Simulation summary

With r²SCAN, we obtain for tetragonal Ba₂Ga₃Ni₄Si [P4̄m2] a states at the Fermi level of 0.62 per eV per atom.
With HSE, we obtain for monoclinic LiPuS₄U₂ [P2/m] a computed band gap of 0.0 eV.
With r²SCAN, we obtain for tetragonal Ni₃Pt₄Ti [I4/mmm] a net magnetic moment of 0.4 μB per atom.
Calculations on cubic Ag₃F₁₂Na₄Rb [Im3̄] with r²SCAN yield an electrons per atom (filled shells, Rb 4p) of 6.0, a band centre from the Fermi level (filled shells, Rb 4p) of -8.64 eV, an electrons per atom (filled shells, Ag 4d) of 9.0, a band centre from the Fermi level (filled shells, Ag 4d) of -3.38 eV, an electrons per atom (filled shells, F 2p) of 5.6 and a band centre from the Fermi level (filled shells, F 2p) of -3.23 eV.
Calculations on monoclinic AsBaO₅Sc [C2/c] with r²SCAN yield a gap slope with pressure of 16.8 meV/GPa, a computed gap slope with log volume of -1.59 eV, a computed least direct gap slope with log volume of -1.28 eV and a hydrostatic bulk modulus of 94.6 GPa.
Calculations on KLaMnWO6 [P21] with r²SCAN+U yield a field gradient Vzz (K) of -1.02 ×10²¹ V/m², a field gradient's asymmetry (K) of 0.32, a quadrupole coupling size (K) of 1.49 MHz, a highest NQR line (K) of 0.757 MHz, a field gradient Vzz (La) of -10.5 ×10²¹ V/m² and a field gradient's asymmetry (La) of 0.05.
With r²SCAN, we obtain for orthorhombic B₂InNbO₆ [Pmn2₁] a r2SCAN gap without the coupling of 2.66 eV.
Calculations on tetragonal MgTiZr₂ [P4/mmm] with r²SCAN yield a permittivity at 633 nm (ε1) of -5.4 and a permittivity at 633 nm (ε2) of 27.